Relaxed structures from a DFT study of an O vacancy near the interface of SiO2 on Si0.75Ge0.25(001) strained to Si

They can include metastable forms and reference structures, such as a clean host or a free molecule. Learned potentials proposed many of the starting structures, and made any amorphous part.

A periodic cell (Ge20H6O68Si113, charge +1, net moment 1 μB), relaxed in r2SCAN:
207
Lattice="10.8886 0 0 0 10.8886 0 0.5327 0.1803 30.2467" pbc="T T T"
O 2.831 8.208 0.141
O 8.347 2.719 0.238
Si 1.677 7.111 0.594
Si 3.954 9.326 0.626
Si 1.305 1.292 0.714
Si 4.423 4.107 0.653
Si 9.16 9.106 0.744
Si 7.276 1.576 0.769
Si 9.465 3.789 0.824
Si 7.467 7.388 0.754
Si 2.829 5.423 1.841
Si 5.596 8.213 1.938
Si 2.848 0.05 1.967
Si 8.339 5.533 1.954
Si 0.112 8.21 1.962
Si 5.702 2.768 2.062
Si 8.313 10.856 2.091
Si 0.067 2.624 2.172
Si 4.228 1.411 3.328
Si 1.513 4.087 3.315
Si 4.215 6.788 3.253
Si 1.481 9.567 3.335
Si 7.014 4.165 3.39
Si 9.71 6.816 3.369
Si 6.864 9.565 3.401
Si 9.629 1.292 3.512
Si 2.877 8.184 4.645
Si 2.884 2.772 4.704
Ge 5.543 5.458 4.735
Si 8.304 8.198 4.701
Ge 5.518 0.031 4.785
Si 8.321 2.768 4.771
Ge 0.146 5.423 4.753
Ge 0.134 10.833 4.834
Ge 1.523 1.411 6.143
Si 4.194 4.094 6.147
Ge 1.537 6.85 6.12
Ge 6.947 6.856 6.135
Si 4.156 9.514 6.13
Ge 6.934 1.426 6.167
Si 9.665 4.074 6.171
Si 9.612 9.492 6.18
Si 11.014 2.74 7.547
Si 5.547 2.77 7.54
Si 8.302 5.444 7.51
Si 2.867 5.461 7.529
Si 5.542 8.209 7.515
Si 11.001 8.166 7.522
Si 2.845 10.887 7.521
Si 8.291 10.9 7.535
Si 4.179 1.397 8.862
Si 9.633 1.387 8.904
Si 1.507 4.087 8.883
Si 6.944 4.101 8.887
Si 9.643 6.807 8.872
Si 4.197 6.851 8.895
Si 1.473 9.53 8.874
Si 6.909 9.552 8.882
Si 8.282 8.179 10.209
Si 2.871 2.756 10.259
Si 8.29 2.761 10.278
Ge 10.99 5.417 10.261
Ge 5.562 5.46 10.27
Si 2.838 8.215 10.264
Ge 5.513 10.922 10.258
Ge 10.988 10.875 10.278
Si 9.584 9.494 11.628
Ge 1.516 1.388 11.665
Ge 6.875 1.434 11.686
Si 4.203 4.1 11.672
Si 9.639 4.079 11.695
Ge 1.493 6.812 11.662
Ge 6.955 6.851 11.684
Si 4.146 9.585 11.673
Si 11.016 2.727 13.038
Si 10.916 8.127 12.995
Si 5.53 8.25 12.99
Si 8.214 10.845 12.967
Si 5.517 2.812 13.129
Si 2.885 5.448 13.055
Si 8.311 5.449 13.08
Si 2.835 10.922 13.123
Si 9.582 1.305 14.253
Si 1.387 9.455 14.311
Si 1.531 4.064 14.393
Si 4.219 6.913 14.364
Si 6.865 9.55 14.4
Si 4.159 1.463 14.521
Si 6.956 4.146 14.484
Si 9.622 6.816 14.48
Si 10.86 10.765 15.594
Si 8.358 2.681 15.704
Si 2.765 8.192 15.71
Ge 5.585 0.099 15.835
Ge 11.065 5.424 15.788
Ge 5.705 5.723 15.809
Si 8.25 8.24 15.788
Si 2.989 2.982 15.938
O 1.019 0.904 16.326
Si 10.054 3.65 16.991
Si 3.944 9.726 16.996
Si 7.275 1.196 17.145
Si 4.149 4.613 17.083
Si 1.759 6.587 17.116
Si 9.376 9.771 17.107
O 2.291 2.633 17.449
Ge 6.843 7.201 17.425
Si 0.78 2.025 17.469
O 2.968 5.615 17.649
H 3.038 10.642 17.744
O 8.332 10.93 17.658
H 9.604 4.059 18.338
O 4.955 4.005 18.37
O 0.985 7.154 18.444
O 6.759 2.035 18.459
Si 5.278 8.636 18.488
O 9.927 8.978 18.45
O 11.21 1.229 18.809
Si 6.25 3.419 19.116
O 7.472 4.505 19.202
Si 10.551 7.679 19.193
Si 7.861 6.078 19.316
O 9.441 6.475 19.334
O 5.968 9.813 19.435
O 4.454 7.655 19.541
Si 10.905 1.18 20.384
O 5.798 3.139 20.635
O 9.308 1.052 20.713
O 11.018 8.108 20.684
Si 3.671 8.31 20.824
Si 5.668 10.319 20.948
O 4.744 0.752 21.022
O 0.614 2.531 21.018
O 7.44 6.39 20.978
O 0.715 10.731 21.001
O 3.236 2.844 21.321
Si 4.729 2.292 21.491
O 2.997 7.109 21.643
O 7.066 10.678 21.648
O 4.837 9.112 21.689
Si 10.98 9.392 21.664
O 1.595 4.829 21.826
Si 8.605 0.163 21.883
Si 1.77 3.205 21.911
O 9.42 9.661 22.024
Si 7.397 5.931 22.472
Si 2.403 5.984 22.607
O 7.037 4.465 22.89
O 5.255 2.474 23.027
O 0.901 9.062 23.018
O 8.719 0.997 23.255
O 3.687 5.297 23.33
O 1.56 2.635 23.403
O 7.732 6.943 23.624
O 1.488 6.628 23.771
Si 6.221 3.406 23.909
H 1.989 3.069 24.147
Si 0.75 7.993 24.22
O 10.08 7.636 24.425
Si 8.158 1.178 24.749
O 7.258 2.532 24.751
O 5.412 4.34 24.931
Si 3.994 5.12 24.907
Si 8.663 7.208 25.003
O 7.257 10.772 25.152
O 2.789 4.218 25.51
O 4.128 6.563 25.591
O 1.339 8.579 25.58
O 9.413 1.411 25.728
O 8.728 5.78 25.751
O 8.042 8.375 25.913
O 5.516 8.805 25.959
H 2.834 10.567 26.046
Si 6.94 9.555 26.182
O 0.803 2.72 26.381
Si 4.604 7.662 26.687
Si 2.172 9.427 26.687
Si 2.083 3.593 26.84
Si 10.215 2.227 26.871
O 9.376 3.582 27.198
Si 9.003 5.159 27.242
O 3.301 8.406 27.288
O 3.169 2.638 27.545
O 5.328 4.172 27.66
O 6.973 10.195 27.665
O 1.686 4.815 27.804
O 5.465 6.849 27.796
O 1.149 9.966 27.812
O 10.229 6.021 27.877
O 5.41 1.459 27.96
O 10.406 1.19 28.098
O 7.647 5.351 28.081
Si 4.608 2.833 28.255
Si 6.065 5.449 28.365
Si 6.182 0.249 28.732
Si 0.618 5.547 28.777
Si 11.057 10.769 28.822
O 9.935 9.751 29.403
O 1.397 6.761 29.497
O 5.121 10.207 29.523
H 7.715 7.347 29.563
O 7.246 0.955 29.704
O 4.439 3.127 29.836
O 10.93 4.466 29.818
H 2.348 2.401 29.947
O 5.802 5.361 29.961
O 0.971 0.346 30.135

A periodic cell (Ge20H6O68Si113, charge +2, net moment 2 μB), relaxed in r2SCAN:
207
Lattice="10.8886 0 0 0 10.8886 0 0.5327 0.1803 30.2467" pbc="T T T"
O 8.359 2.712 0.246
O 2.836 8.207 0.153
Si 4.429 4.108 0.629
Si 1.682 7.108 0.583
Si 3.961 9.327 0.615
Si 1.305 1.279 0.696
Si 7.466 7.377 0.74
Si 9.157 9.103 0.727
Si 7.281 1.57 0.753
Si 9.479 3.784 0.815
Si 2.839 5.42 1.842
Si 5.602 8.207 1.934
Si 2.85 0.047 1.965
Si 8.341 5.527 1.95
Si 0.11 8.209 1.958
Si 5.701 2.764 2.053
Si 8.318 10.85 2.092
Si 0.082 2.618 2.168
Si 4.219 6.787 3.244
Si 4.231 1.407 3.317
Si 1.521 4.084 3.308
Si 1.484 9.562 3.323
Si 7.015 4.158 3.376
Si 9.713 6.812 3.36
Si 6.868 9.559 3.394
Si 9.635 1.292 3.498
Si 2.888 2.767 4.708
Ge 5.548 5.458 4.736
Si 2.879 8.179 4.651
Si 8.308 8.192 4.707
Ge 5.521 0.028 4.784
Si 8.322 2.764 4.774
Ge 0.151 5.419 4.752
Ge 0.137 10.827 4.835
Ge 1.525 1.404 6.138
Si 4.201 4.091 6.141
Ge 1.538 6.843 6.118
Ge 6.95 6.849 6.135
Si 4.161 9.512 6.126
Ge 6.937 1.418 6.162
Si 9.671 4.071 6.165
Si 9.616 9.488 6.177
Si 5.552 2.767 7.546
Si 8.307 5.438 7.519
Si 2.871 5.455 7.537
Si 5.543 8.204 7.524
Si 11.007 8.161 7.53
Si 2.849 10.881 7.53
Si 8.293 10.895 7.544
Si 11.017 2.734 7.554
Si 4.182 1.395 8.862
Si 9.635 1.381 8.906
Si 1.511 4.08 8.885
Si 6.949 4.094 8.89
Si 4.198 6.845 8.898
Si 9.646 6.803 8.875
Si 1.477 9.524 8.877
Si 6.911 9.546 8.885
Si 8.283 8.172 10.221
Si 2.875 2.75 10.271
Si 8.293 2.755 10.292
Ge 10.995 5.412 10.271
Ge 5.566 5.454 10.28
Si 2.84 8.207 10.278
Ge 5.516 10.919 10.269
Ge 10.991 10.868 10.288
Si 9.586 9.487 11.634
Ge 1.519 1.381 11.669
Ge 6.877 1.429 11.695
Si 4.207 4.093 11.679
Si 9.643 4.074 11.703
Ge 1.496 6.803 11.671
Ge 6.957 6.843 11.692
Si 4.149 9.58 11.679
Si 11.023 2.719 13.048
Si 10.914 8.116 13.006
Si 5.531 8.242 13.001
Si 8.215 10.837 12.979
Si 5.523 2.809 13.145
Si 2.889 5.44 13.068
Si 8.313 5.443 13.094
Si 2.836 10.916 13.133
Si 9.585 1.3 14.256
Si 1.385 9.449 14.315
Si 1.538 4.054 14.402
Si 4.224 6.904 14.376
Si 6.87 9.535 14.41
Si 4.159 1.459 14.529
Si 6.958 4.146 14.502
Si 9.624 6.807 14.494
Si 10.862 10.76 15.602
Si 8.368 2.677 15.71
Si 2.753 8.175 15.714
Ge 11.066 5.406 15.797
Ge 5.71 5.728 15.831
Si 8.253 8.23 15.807
Ge 5.589 10.98 15.838
Si 2.998 2.979 15.956
O 1.032 0.905 16.31
Si 10.059 3.638 17.011
Si 3.925 9.723 16.986
Si 7.282 1.19 17.142
Si 4.158 4.61 17.107
Si 1.751 6.573 17.13
Si 9.383 9.764 17.124
Si 0.788 2.01 17.471
O 2.299 2.621 17.459
Ge 6.887 7.164 17.463
O 2.976 5.62 17.666
O 8.325 10.915 17.662
H 3.041 10.621 17.782
O 6.748 2.027 18.44
O 4.96 4.013 18.398
H 9.614 4.054 18.355
O 0.977 7.145 18.449
Si 5.32 8.653 18.427
O 9.933 8.973 18.462
O 11.214 1.19 18.791
Si 6.268 3.413 19.125
O 7.488 4.493 19.177
Si 10.544 7.667 19.212
Si 7.846 6.07 19.418
O 9.432 6.477 19.35
O 5.939 9.801 19.447
O 4.44 7.656 19.514
Si 10.933 1.175 20.376
O 5.827 3.075 20.628
O 9.341 1.072 20.724
O 11.058 8.116 20.683
Si 5.705 10.373 20.938
O 0.661 2.536 20.963
O 7.329 6.388 20.972
Si 4.133 7.936 21.018
O 0.743 10.725 20.995
O 4.708 0.729 21.067
O 3.263 2.87 21.305
Si 4.743 2.297 21.521
O 7.093 10.721 21.616
O 2.979 7.157 21.69
O 4.895 9.116 21.728
Si 10.986 9.396 21.668
O 1.612 4.849 21.78
Si 8.637 0.189 21.895
Si 1.789 3.218 21.879
O 9.427 9.672 22.002
Si 7.87 5.785 22.438
Si 2.352 5.966 22.656
O 7.025 4.463 22.87
O 5.257 2.475 23.045
O 0.909 9.076 23.021
O 8.732 0.994 23.276
O 3.662 5.33 23.341
O 1.559 2.662 23.37
O 7.702 6.917 23.624
O 1.424 6.641 23.763
Si 6.256 3.45 23.881
H 2.001 3.071 24.122
Si 0.711 8.023 24.237
O 10.051 7.713 24.46
Si 8.139 1.187 24.763
O 7.244 2.532 24.76
O 5.405 4.331 24.934
Si 4.009 5.119 24.916
Si 8.614 7.202 24.956
O 7.248 10.768 25.148
O 2.783 4.22 25.496
O 4.11 6.562 25.608
O 1.366 8.59 25.574
O 8.765 5.792 25.75
O 9.393 1.407 25.755
O 8.001 8.349 25.922
O 5.481 8.826 25.963
H 2.849 10.579 26.076
Si 6.929 9.544 26.169
O 0.802 2.71 26.37
Si 4.595 7.668 26.691
Si 2.18 9.431 26.696
Si 2.078 3.59 26.82
Si 10.211 2.234 26.872
O 9.394 3.597 27.218
Si 9.009 5.175 27.23
O 3.294 8.403 27.313
O 3.164 2.641 27.538
O 5.323 4.181 27.661
O 6.967 10.19 27.659
O 1.679 4.809 27.792
O 5.462 6.86 27.804
O 1.146 9.964 27.82
O 10.222 6.032 27.912
O 5.411 1.467 27.964
O 10.416 1.207 28.113
O 7.65 5.357 28.076
Si 4.604 2.839 28.24
Si 6.07 5.458 28.351
Si 6.184 0.248 28.714
Si 0.622 5.543 28.768
Si 11.053 10.773 28.815
O 9.924 9.756 29.398
O 1.412 6.751 29.496
O 5.124 10.215 29.525
H 7.712 7.335 29.552
O 7.251 0.947 29.7
O 4.429 3.131 29.829
O 10.96 4.464 29.833
H 2.348 2.378 29.922
O 5.812 5.364 29.957
O 0.955 0.328 30.151

A periodic cell (Ge20H6O68Si113, charge +1, net moment 1 μB), relaxed in r2SCAN:
207
Lattice="10.8886 0 0 0 10.8886 0 0.5327 0.1803 30.2467" pbc="T T T"
O 2.806 8.21 0.129
O 8.314 2.722 0.248
Si 4.395 4.133 0.635
Si 1.64 7.122 0.563
Si 3.934 9.333 0.586
Si 1.275 1.289 0.678
Si 7.237 1.576 0.745
Si 7.452 7.388 0.746
Si 9.139 9.121 0.722
Si 9.427 3.8 0.818
Si 2.799 5.433 1.837
Si 2.825 0.051 1.946
Si 5.575 8.215 1.921
Si 8.312 5.537 1.97
Si 0.09 8.22 1.957
Si 5.675 2.78 2.052
Si 8.288 10.86 2.085
Si 0.046 2.622 2.152
Si 4.2 6.788 3.238
Si 4.213 1.405 3.31
Si 1.498 4.077 3.302
Si 1.476 9.564 3.322
Si 6.997 4.156 3.391
Si 9.704 6.815 3.365
Si 6.851 9.555 3.391
Si 9.615 1.292 3.495
Si 2.875 2.763 4.704
Ge 5.53 5.459 4.739
Si 2.873 8.179 4.652
Si 8.298 8.192 4.708
Si 8.313 2.762 4.781
Ge 0.143 5.415 4.756
Ge 0.127 10.829 4.83
Ge 5.51 10.915 4.782
Ge 1.525 1.394 6.142
Si 4.197 4.078 6.144
Ge 1.544 6.831 6.122
Ge 6.951 6.838 6.138
Si 4.165 9.501 6.133
Ge 6.938 1.405 6.168
Si 9.672 4.06 6.173
Si 9.619 9.48 6.179
Si 2.878 5.443 7.545
Si 8.312 5.427 7.527
Si 5.552 8.191 7.535
Si 11.014 8.151 7.534
Si 2.853 10.871 7.536
Si 0.135 2.723 7.564
Si 5.556 2.756 7.552
Si 8.302 10.883 7.551
Si 4.199 1.374 8.871
Si 9.651 1.362 8.918
Si 1.529 4.061 8.896
Si 6.963 4.075 8.9
Si 4.219 6.82 8.911
Si 9.665 6.785 8.882
Si 1.492 9.505 8.888
Si 6.931 9.526 8.897
Si 8.309 8.151 10.235
Si 2.898 2.728 10.285
Si 8.313 2.735 10.306
Ge 5.588 5.427 10.306
Ge 11.019 5.397 10.284
Si 2.865 8.189 10.289
Ge 11.01 10.849 10.308
Ge 5.538 10.9 10.282
Ge 1.557 1.351 11.688
Ge 6.907 1.401 11.713
Si 9.677 4.048 11.713
Si 4.239 4.05 11.708
Ge 1.536 6.777 11.685
Ge 6.995 6.815 11.71
Si 4.186 9.55 11.695
Si 9.617 9.457 11.658
Si 10.964 8.09 13.03
Si 5.574 8.215 13.024
Si 8.239 10.804 13.002
Si 11.064 2.697 13.064
Si 2.932 5.416 13.09
Si 8.355 5.413 13.114
Si 5.555 2.76 13.187
Si 2.881 10.886 13.158
Si 9.633 1.262 14.257
Si 1.453 9.408 14.344
Si 1.585 4.029 14.423
Si 4.289 6.861 14.402
Si 7 4.112 14.52
Si 9.678 6.776 14.51
Si 6.903 9.505 14.45
Si 4.209 1.389 14.59
Si 10.924 10.733 15.61
Si 8.406 2.624 15.708
Si 2.833 8.134 15.743
Ge 11.116 5.378 15.832
Si 8.308 8.198 15.817
Ge 5.796 5.714 15.872
Ge 5.598 10.877 15.946
Si 3.059 2.955 15.975
O 1.088 0.897 16.297
Si 10.09 3.598 17.008
Si 4.242 4.578 17.131
Si 1.831 6.539 17.149
Si 9.451 9.731 17.124
Si 7.332 1.138 17.161
Si 3.993 9.561 17.163
Si 0.835 1.989 17.472
O 2.34 2.612 17.465
Ge 6.987 7.15 17.506
O 3.053 5.581 17.676
O 8.401 10.883 17.664
H 3.056 10.494 17.85
O 6.85 2.014 18.441
O 5.047 3.968 18.406
H 9.628 3.993 18.351
O 10.014 8.934 18.441
O 1.098 7.157 18.458
Si 5.407 8.516 18.676
O 0.37 1.168 18.783
Si 6.348 3.374 19.158
O 7.555 4.465 19.245
Si 10.653 7.652 19.217
O 9.589 6.418 19.302
Si 8 6.03 19.43
O 5.987 9.828 19.495
O 4.925 7.454 19.837
Si 10.978 1.252 20.374
O 5.874 2.977 20.631
O 9.388 1.208 20.723
O 11.133 8.155 20.676
O 0.704 2.652 20.862
O 7.623 6.421 20.972
Si 5.724 10.362 21.011
O 0.755 10.809 21.034
O 4.644 0.672 21.102
O 3.284 2.899 21.197
Si 4.718 2.247 21.488
Si 4.861 7.539 21.482
O 1.734 4.988 21.603
Si 10.978 9.451 21.633
O 7.097 10.978 21.564
Si 8.658 0.268 21.834
Si 1.838 3.36 21.763
O 3.299 7.226 21.823
O 9.384 9.709 21.809
O 5.201 9.093 21.881
Si 6.731 6.276 22.348
Si 2.461 6.065 22.567
O 6.665 4.7 22.793
O 5.162 2.488 23.028
O 0.774 9.149 23.058
O 8.841 0.919 23.293
O 1.55 2.855 23.267
O 3.589 5.219 23.376
O 1.424 6.683 23.634
O 7.447 7.044 23.61
Si 6.139 3.529 23.796
H 1.99 3.262 24.02
Si 0.598 7.973 24.152
O 9.935 7.572 24.263
O 7.302 2.658 24.503
Si 8.101 1.26 24.678
Si 3.949 5.092 24.938
Si 8.478 7.247 24.85
O 5.323 4.257 24.995
O 7.124 10.906 25.109
O 2.71 4.246 25.555
O 4.106 6.566 25.568
O 1.135 8.466 25.587
O 8.594 5.877 25.734
O 9.275 1.474 25.768
O 8.005 8.488 25.801
H 2.637 10.501 25.844
O 5.454 8.854 25.94
Si 6.883 9.63 26.094
O 0.721 2.728 26.394
Si 4.539 7.703 26.641
Si 2.025 9.389 26.58
Si 10.114 2.284 26.873
Si 1.998 3.601 26.852
O 9.314 3.666 27.196
Si 8.909 5.244 27.192
O 3.204 8.434 27.203
O 3.085 2.657 27.587
O 6.928 10.244 27.606
O 5.23 4.225 27.68
O 1.066 10.003 27.74
O 1.596 4.823 27.82
O 5.367 6.909 27.804
O 10.142 6.08 27.877
O 5.359 1.503 27.964
O 10.319 1.241 28.112
O 7.566 5.404 28.075
Si 4.54 2.867 28.251
Si 5.985 5.509 28.347
Si 6.146 0.273 28.683
Si 0.53 5.587 28.753
Si 11.003 10.804 28.769
O 9.903 9.776 29.396
O 1.335 6.788 29.488
O 5.099 10.218 29.497
H 7.709 7.328 29.559
O 7.206 0.957 29.691
O 4.407 3.14 29.849
O 10.863 4.522 29.83
H 2.331 2.426 29.949
O 5.746 5.409 29.959
O 0.955 0.356 30.08

A periodic cell (Ge20H6O68Si113), relaxed in r2SCAN:
207
Lattice="10.8886 0 0 0 10.8886 0 0.5327 0.1803 30.2467" pbc="T T T"
O 2.873 8.163 0.181
O 8.362 2.674 0.266
Si 1.738 7.053 0.631
Si 4.008 9.274 0.645
Si 1.319 1.211 0.697
Si 4.449 4.005 0.651
Si 7.311 1.502 0.772
Si 7.479 7.33 0.773
Si 9.201 9.019 0.755
Si 9.47 3.724 0.906
Si 2.863 5.348 1.851
Si 8.328 5.481 1.988
Si 0.138 8.139 1.985
Si 5.616 8.156 1.97
Si 2.875 10.897 1.965
Si 5.715 2.684 2.07
Si 8.344 10.789 2.091
Si 0.073 2.522 2.197
Si 4.223 1.371 3.343
Si 1.506 4.033 3.309
Si 4.213 6.738 3.269
Si 1.484 9.536 3.334
Si 6.99 4.118 3.401
Si 9.702 6.776 3.387
Si 6.87 9.531 3.408
Si 9.617 1.232 3.541
Si 2.864 8.149 4.646
Si 2.873 2.742 4.71
Si 8.297 8.171 4.711
Si 8.303 2.732 4.777
Ge 0.136 5.377 4.752
Ge 5.527 5.418 4.752
Ge 5.512 10.884 4.79
Ge 0.129 10.786 4.85
Ge 1.491 1.401 6.143
Ge 1.5 6.834 6.117
Ge 6.915 6.845 6.133
Si 4.127 9.499 6.126
Ge 6.898 1.415 6.172
Si 4.156 4.08 6.16
Si 9.632 4.059 6.17
Si 9.583 9.475 6.195
Si 10.976 2.734 7.545
Si 5.506 2.762 7.545
Si 8.265 5.441 7.502
Si 2.823 5.459 7.532
Si 5.504 8.204 7.509
Si 10.962 8.151 7.527
Si 2.809 10.881 7.512
Si 8.253 10.897 7.537
Si 4.119 1.405 8.859
Si 9.58 1.402 8.898
Si 1.446 4.1 8.882
Si 6.891 4.118 8.877
Si 9.58 6.815 8.873
Si 4.143 6.868 8.885
Si 1.423 9.539 8.861
Si 6.849 9.565 8.876
Si 8.212 8.197 10.204
Si 2.808 2.774 10.252
Si 8.233 2.79 10.265
Ge 10.921 5.433 10.259
Ge 5.504 5.485 10.254
Si 2.784 8.238 10.253
Ge 5.447 10.936 10.254
Ge 10.934 10.891 10.259
Si 4.122 4.15 11.648
Ge 1.41 6.858 11.637
Si 9.505 9.538 11.602
Ge 1.434 1.42 11.653
Ge 6.789 1.489 11.654
Si 9.553 4.119 11.697
Ge 6.86 6.895 11.682
Si 4.064 9.622 11.676
Si 8.123 10.904 12.919
Si 10.93 2.761 13.024
Si 2.788 5.497 13.025
Si 10.836 8.182 12.964
Si 5.426 8.286 13.004
Si 2.749 0.083 13.122
Si 5.438 2.879 13.098
Si 8.215 5.505 13.075
Si 9.462 1.368 14.224
Si 1.273 9.52 14.303
Si 1.442 4.113 14.362
Si 9.538 6.89 14.443
Si 4.074 6.958 14.368
Si 6.783 9.628 14.355
Si 4.07 1.557 14.488
Si 6.836 4.225 14.478
Si 10.747 10.855 15.573
Si 8.254 2.766 15.674
Ge 10.962 5.471 15.732
Si 2.605 8.242 15.724
Si 8.188 8.347 15.728
Ge 5.502 0.197 15.776
Ge 5.558 5.791 15.809
Si 2.907 3.078 15.928
O 0.886 1.062 16.235
Si 3.778 9.878 16.876
Si 9.925 3.75 16.988
Si 7.156 1.317 17.128
Si 4.01 4.712 17.146
Si 1.557 6.641 17.15
Si 9.266 9.888 17.1
Ge 6.727 7.334 17.273
Si 0.672 2.125 17.44
O 2.187 2.719 17.42
O 8.228 0.172 17.626
H 2.884 10.818 17.603
O 2.798 5.702 17.678
H 9.425 4.235 18.294
Si 5.19 8.861 18.298
O 6.635 2.202 18.402
O 0.622 7.093 18.413
O 9.789 9.107 18.446
O 4.763 4.103 18.463
O 11.161 1.268 18.754
Si 6.105 3.531 19.17
O 7.255 4.688 19.225
Si 10.297 7.781 19.239
O 5.934 10.029 19.209
Si 7.467 6.31 19.304
O 4.418 7.894 19.38
O 9.034 6.769 19.512
Si 11.016 1.344 20.359
O 6.487 6.803 20.556
O 10.959 8.259 20.639
O 5.719 3.109 20.671
O 9.457 1.381 20.807
O 0.845 2.71 20.799
Si 5.079 7.612 20.831
Si 5.81 10.413 20.786
O 0.759 10.864 20.983
O 4.701 0.664 21.07
O 7.181 0.165 21.295
O 1.986 5.011 21.532
Si 4.788 2.19 21.622
O 5.441 9.026 21.553
Si 10.952 9.54 21.628
O 3.291 2.731 21.665
O 3.931 6.885 21.669
Si 8.653 0.422 21.837
Si 1.845 3.409 21.851
O 9.402 9.884 21.943
Si 2.84 6.02 22.467
Si 8.157 5.423 22.72
O 0.807 9.195 23.008
O 5.462 2.244 23.094
O 8.623 1.112 23.287
O 1.199 3.134 23.306
O 7.149 4.295 23.356
O 3.744 5.075 23.412
O 1.869 6.886 23.421
O 8.003 6.719 23.77
Si 6.259 3.195 24.132
H 1.642 3.461 24.097
Si 0.956 8.028 24.113
O 10.411 7.442 24.564
Si 8.194 1.059 24.836
Si 4.001 4.95 24.985
O 7.164 2.271 25.098
O 5.236 3.943 25.127
Si 8.925 7.049 25.063
O 7.479 10.525 25.153
O 1.66 8.633 25.422
O 2.655 4.267 25.586
O 4.27 6.398 25.626
O 9.507 1.308 25.745
O 8.983 5.622 25.85
O 8.316 8.212 26.033
O 5.738 8.595 25.974
Si 7.159 9.347 26.218
H 3.042 10.583 26.241
O 0.875 2.58 26.453
Si 4.756 7.514 26.692
Si 2.358 9.363 26.684
Si 10.285 2.09 26.92
Si 2.129 3.487 26.901
O 9.476 3.436 27.342
Si 9.138 5.027 27.337
O 3.465 8.307 27.27
O 3.306 2.554 27.475
O 5.505 4.041 27.729
O 7.085 10.066 27.682
O 1.237 9.782 27.79
O 5.564 6.72 27.856
O 5.486 1.333 27.981
O 1.772 4.605 27.999
O 10.343 5.898 28
O 10.479 1.016 28.117
Si 4.711 2.725 28.249
O 7.779 5.265 28.167
Si 6.193 5.338 28.423
Si 6.279 11.015 28.724
Si 11.159 10.599 28.806
Si 0.719 5.436 28.891
O 10.027 9.605 29.414
O 1.501 6.691 29.528
O 5.215 10.103 29.542
H 7.709 7.307 29.584
O 7.326 0.859 29.706
O 4.461 3.034 29.828
H 2.322 2.351 29.936
O 11.018 4.433 29.995
O 5.884 5.255 30.017
O 1.083 0.199 30.112
